When tetragonal ordered Cs0.25K0.5Na0.25 in P4/mmm, No. 123 is calculated with WC (remark: doubtful: it includes the strain energy of another functional's geometry), the mixing enthalpy with respect to P4/mmm CsK3 and P4/mmm CsNa3 is 4.267 meV atom⁻¹.